{"formula": "Na2CoSnO4 (sodium cobalt tin oxide)", "sg": "C2/m, No. 12", "case": "biaxially strained by +2% in the (001) plane", "xc": "DFT (PBE)", "volume [Å³/atom]": 12.1}